DFT results

With r2SCAN+rVV10, we obtain for the etch step (*Si)SiHCl2 + H2O(g) → *SiH + SiHCl2(OH)(g) (H2O breaking the last Si-Si back bond) on H-terminated Si(111) (one H per surface Si atom) (1.15 nm² cell) (remark: not checked against measurements) an adsorption energy E_ads before reaction (negative = exothermic) of -0.22 eV, a ΔE (separated reactants → separated products) of -0.76 eV, an energy change on forming the adsorbed products from the separated reactants of -0.96 eV and an energy required to desorb the volatile reaction product of 0.19 eV.

Calculations on the reaction La-O-H* + HfCl4 → La-O-HfCl3* + HCl (next cycle's ligand exchange; following O-H* + LaCp3 → O-La(C5H5)2* + CpH and then O-La(C5H5)2* + H2O → O-La(C5H5)(OH)* + CpH and then O-La(C5H5)(OH)* + H2O → O-La(OH)2* + CpH; the grafted La is bonded to two O and two OH of the surface) on alpha-cristobalite SiO₂ (101) surface, single silanol coverage 4.9 /nm² (1.63 nm² cell) with rev-vdW-DF2//r2SCAN+rVV10 (remark: not checked against measurements; the reference surface relaxed to a lower form) yield an E_ads before reaction (negative = bound) of -2.28 eV and an energy of the separated products relative to the separated reactants, at the best site found of -0.50 eV.

With rev-vdW-DF2//r2SCAN+rVV10, we obtain for the reaction N-H* + GaEt3 → N-GaEt2* + C2H6 (first ligand exchange) on β-phase Si₃N₄(0001) with surface group densities of 6.0 nm⁻² (NH₂) and 6.0 nm⁻² (NH) (1.50 nm² cell) (remark: not checked against measurements) an E_ads before reaction (negative = bound) of -0.99 eV, a ΔE_rxn from the separated reactants to the separated products of -0.89 eV, an energy of the separated products relative to the separated reactants, at the best site found of -0.95 eV, a pre-desorption reaction energy, from separated reactants to adsorbed products of -1.12 eV and an energy needed to release the adsorbed product into the gas phase of 0.23 eV.

Calculations on the reaction SiH2Cl2(g) → SiH2Cl* + Cl* (dissociative adsorption; SiH2Cl goes to the C atom and Cl to the Si atom) at the two atoms of one dimer (bare Si and bare C) on otherwise H-saturated Si(001)(2×1) (2.36 nm² cell) with ωB97M-V//r2SCAN+rVV10 with a CCSD(T) cluster correction (remark: not checked against measurements) yield an E_ads before reaction (negative = bound) of -0.48 eV and an E(product) − E(separated reactants) of -2.38 eV.

With r2SCAN+rVV10, we obtain for the reaction SiH2Cl2(g) → SiH2Cl* + Cl* (dissociative adsorption) at neighbouring atoms of two dimers in one row (bare Ge and bare Ge) on otherwise H-saturated Si(001)(2×1) (2.36 nm² cell) (remark: not checked against measurements) an E_ads before reaction (negative = bound) of -0.41 eV and an E(product) − E(separated reactants) of -1.76 eV.

With RPBE//r2SCAN+rVV10, we obtain for the reaction SnCl4(g) + H* → SnCl3* + HCl(g) (exchange with a surface group; the two bonds swap partners) at a surface Ge atom on Ge(110) surface with H termination (1.36 nm² cell) (remark: not checked against measurements) an E_ads before reaction (negative = bound) of 0.20 eV, a ΔE_rxn from the separated reactants to the separated products of 0.12 eV, a pre-desorption reaction energy, from separated reactants to adsorbed products of 0.13 eV and an energy needed to release the adsorbed product into the gas phase of -0.01 eV.

Calculations on the reaction O-Hf(C5H5)(NMe2)2* + O3 → O-Hf(C5H5)(NMe2)(NMeCH2-OOOH)* (oxidant's insertion; following O-H* + HfCp(NMe2)3 → O-Hf(C5H5)(NMe2)2* + HNMe2; the grafted Hf is bonded to two O of the surface) on hydroxylated (1̄11) surface of monoclinic HfO₂, bearing 2.3 terminal and 2.3 bridging OH groups per square nanometre (1.31 nm² cell) with r2SCAN+rVV10 (remark: not checked against measurements; an electron probably moves on adsorption; the surface has already gained unpaired spins) yield an E_ads before reaction (negative = bound) of -1.42 eV.